Ge9C in Cm, +3% biaxial strain in the (010) plane, other dimensions held | DFT (PBEsol) | mean distance to the nearest neighbour: 2.318 Å | shortest distance from C to its first shell of neighbours: 2.050 Å | longest distance from C to its first shell of neighbours: 2.222 Å
BaHf2O6Sr in Pmm2, #25, under biaxial strain of +1% in the (100) plane | DFT (PBE) (remark: doubtful) | mean distance to the nearest neighbour: 2.260 Å | shortest distance from Sr to its first shell of neighbours: 2.897 Å | longest distance from Sr to its first shell of neighbours: 3.023 Å
Hf4CN3 in C2/m, +3% biaxial strain in the (001) plane, other dimensions held | DFT (PBE) | mean distance to the nearest neighbour: 2.289 Å | shortest distance from C to its first shell of neighbours: 2.278 Å | longest distance from C to its first shell of neighbours: 2.317 Å
ordered Ba0.5Sr0.5F2 in Pmn2_1, #31, shear strain of +2.4% between the [010] and [100] directions | DFT (PBE) | mean distance to the nearest neighbour: 2.520 Å | shortest distance from Sr to its first shell of neighbours: 2.455 Å | longest distance from Sr to its first shell of neighbours: 2.703 Å